{"compound": "CaPdSe2O6", "space_group": "C2/c", "method": "GGA-PBEsol", "formation energy [eV per atom]": -1.34}
{"compound": "MgMnRhPt", "space_group": "F-43m", "method": "HSE06", "formation energy [eV per atom]": -0.78}
{"compound": "Fe2Co3PdNi2", "space_group": "Cmmm", "method": "LDA", "formation energy [eV per atom]": 0.01}
{"compound": "Ga₅AlN₄As₂", "space_group": "Cm", "method": "PET-OMat-S (machine-learned potential)", "formation energy [eV per atom]": -0.33}
{"compound": "Cu₂ZnGeTe₄", "space_group": "I4̄", "method": "HSE06", "remark": "doubtful: it includes the strain energy of another functional's geometry", "formation energy [eV per atom]": -0.31}
{"compound": "Zr₂MoTe₆", "space_group": "C2/m", "method": "PET-OMat-S (machine-learned potential)", "remark": "doubtful: it includes the strain energy of another functional's geometry", "formation energy [eV per atom]": -0.59}
{"compound": "CaPd₄O₈", "space_group": "R3̄m", "method": "LDA", "remark": "doubtful: it includes the strain energy of another functional's geometry", "formation energy [eV per atom]": -1.05}
{"compound": "Cd₂GeSe₄", "space_group": "Aem2", "method": "PET-OMAD-S (machine-learned potential)", "formation energy [eV per atom]": -0.38}
{"compound": "PbZn4S2Te3", "space_group": "Cm", "method": "HSE06", "formation energy [eV per atom]": -0.59}
{"compound": "Pt₃Ni₄Ge₄", "space_group": "P3m1", "method": "SOGGA", "remark": "doubtful: it includes the strain energy of another functional's geometry", "formation energy [eV per atom]": -0.33}
{"compound": "Pt4Cu2InGa", "space_group": "P4/mmm", "method": "GGA-PBEsol", "formation energy [eV per atom]": -0.36}
{"compound": "Pd₈Zn₂Pb", "space_group": "C2/m", "method": "r²SCAN", "formation energy [eV per atom]": -0.34}
{"compound": "TaMoCo", "space_group": "I4mm", "method": "HSE06", "remark": "doubtful", "formation energy [eV per atom]": -0.03}
{"compound": "ScO₂", "space_group": "I4₁/amd", "method": "GGA-PBEsol", "formation energy [eV per atom]": -2.51}
{"compound": "Zr₃Fe₂Cu", "space_group": "P4/mmm", "method": "SevenNet-l3i5 (machine-learned potential)", "formation energy [eV per atom]": -0.20}
{"compound": "PbSn₂HgSe₄", "space_group": "Imma", "system": "Imma ordering, 62% unlike pairs", "method": "PET-OMat-S (machine-learned potential)", "formation energy [eV per atom]": -0.36}
{"compound": "LaFeGa₅", "space_group": "P4/mmm", "method": "optB88-vdW", "remark": "not the ground state; doubtful: it includes the strain energy of another functional's geometry", "formation energy [eV per atom]": -0.32}
{"compound": "RuPdP", "space_group": "F4̄3m", "method": "WC", "remark": "doubtful: it includes the strain energy of another functional's geometry", "formation energy [eV per atom]": -0.48}
{"compound": "C₁₄H₂₆NiO₆", "space_group": "P1̄", "method": "vdW-DF2", "remark": "doubtful: it includes the strain energy of another functional's geometry", "formation energy [eV per atom]": -0.43}
{"compound": "Rb₂K₂HgP₂", "space_group": "R3̄m", "method": "PET-OMat-S (machine-learned potential)", "formation energy [eV per atom]": -0.36}
{"compound": "ZnHgSeTe", "space_group": "P3m1", "method": "SevenNet-l3i5 (machine-learned potential)", "formation energy [eV per atom]": -0.36}
{"compound": "Sc₂Ni₃", "space_group": "Cmce", "method": "HSE06", "formation energy [eV per atom]": -0.43}
{"compound": "ScKSnS4", "space_group": "Imma", "method": "r²SCAN+D3(BJ)-ATM", "formation energy [eV per atom]": -1.28}
{"compound": "ZnAl₂SnN₄", "space_group": "P1", "method": "GGA-PBEsol", "formation energy [eV per atom]": -0.70}
{"compound": "TaNb₂MoAs₄", "space_group": "Pmm2", "method": "LDA", "remark": "doubtful: it includes the strain energy of another functional's geometry", "formation energy [eV per atom]": -0.55}
{"compound": "YPt₄Ag", "space_group": "F4̄3m", "method": "GGA-PBEsol", "formation energy [eV per atom]": -0.71}
{"compound": "CTe₂", "space_group": "Pbcn", "method": "r²SCAN+rVV10", "remark": "doubtful: it includes the strain energy of another functional's geometry", "formation energy [eV per atom]": 1.14}
{"compound": "W₃VS₆Se₂", "space_group": "P3m1", "method": "GGA-PBEsol", "remark": "doubtful: it includes the strain energy of another functional's geometry", "formation energy [eV per atom]": -0.89}
{"compound": "Nb₃PtO₈", "space_group": "Cm", "method": "r²SCAN", "formation energy [eV per atom]": -2.29}
{"compound": "Ba₂AgLiTe₂F₂", "space_group": "P4̄m2", "method": "GGA-PBEsol", "formation energy [eV per atom]": -2.18}
{"compound": "BeZn₂SeTe₂", "space_group": "Imm2", "method": "SevenNet-0+D3(BJ) (machine-learned potential)", "formation energy [eV per atom]": -0.44}
{"compound": "Sr2Zn2GeSn", "space_group": "P-6m2", "method": "HSE06", "formation energy [eV per atom]": -0.55}